1. dehydrated amorphous SiO2 with strained, exposed Si sites and 1.4 free OH/nm², C atom (in C5H9O2; bonded to 2 O and C) of reacted tBuCOOH (split into C5H9O2 (on Si) and H (on O)), coverage 0.69 per nm²: r2SCAN+rVV10 (remark: one small patch, and a learned potential made the glass; the surface is metastable, as it has a lower form; other products may be lower) shortest bond length C-O 1.21 Å, longest bond length C-O 1.35 Å, bond length C-C 1.51 Å, height above the adsorbate-free surface's top heavy atom 0.9 Å